DFT results

Sc6ZrSe8 [I4/mmm], Te substituting for Se (6-fold site), 1 in 16 by DFT-LDA -> density of states within about 0.4 eV of the Fermi level 0.522 states/eV per atom
Sc₄Ir₃ [#166], niobium atom occupying a scandium lattice site (Nb(Sc)) (7-fold site), 1 out of 16 by GGA-PBEsol -> substitution energy 0.76 eV
Si₂C [#119], neutral missing silicon atom (v(Si)) (next to 2 C), 54-atom supercell by DFT-LDA -> density of states within about 0.4 eV of the Fermi level 0.124 states/eV per atom
Ru4Pt3 [I4/mmm], neutral Pt-on-Ru antisite (site 2 of 2), 35-atom cell by r²SCAN -> density of states within about 0.4 eV of the Fermi level 0.878 states/eV per atom
PtSi [#140], (110) slab, film 11.6 angstroms in thickness by r²SCAN -> density of states within about 0.2 eV of the Fermi level 0.238 states/eV per atom
Rh2In5 [C2/m], (100) surface, 13.2 Å film by HSE -> calculated band gap 0.00 eV
Mg₃SnSTeSe₂ [#8] by WC -> electron effective mass 0.31 electron masses
LaSnSe [#139], (100) slab, film 4.2 angstroms in thickness by r²SCAN -> mean distance to the nearest neighbour 2.906 Å, distance between the film's outermost nuclei 5.059 Å, shortest distance between two atoms 2.879 Å
Sr₂Hg₄In₂BiSb [#8] by GGA-PBEsol -> volume 27.7 Å³ per atom
IrPt4Pd3 [I4/mmm] by PET-OMat-S (machine-learned potential) -> bulk modulus 219 GPa
HfNiGe [F-43m], (110) surface, 10.2 Å film by GGA-PBEsol -> work function 4.16 eV
Hf₅S₆Se₂Te₂ [#8], vanadium atom occupying a hafnium lattice site (next to 4 S, 1 Se and 1 Te), 1 out of 10 by HSE06+D3(BJ) (remark: doubtful) -> substitution energy 2.00 eV